hydroxylated bixbyite Y2O3(111), with 3.1 bridging OH per nm², surface Y atom (bonded to 5 O, and to O of the adsorbate; 1.3 Å below the adsorbate-free surface's top heavy atom; one of 2 alike) beside the adsorbed product of the step O-H* + MoO2Cl2 → O-MoO2Cl* + HCl, coverage 0.52 per nm² by HSE06 ΔSCF on r2SCAN+rVV10 geometries (remark: its lab check passed, but had no case like this; the product may have lower forms; less sure for a transition metal in a compound) => yttrium 3d5/2 core-electron binding energy shift (ΔCEBE) from the same level in the substrate 0.20 eV
α-cristobalite SiO2(101) with 4.9 single silanols per nm², Cl atom (in Cl4W; bonded to W; Cl-W 2.29 Å; one of 2 alike) of the adsorbed product of the step O-H* + WCl5 → O-WCl4* + HCl, coverage 0.61 per nm² by r2SCAN+rVV10 (remark: the product may have lower forms) => z coordinate relative to the highest non-hydrogen atom of the slab without adsorbate 1.2 Å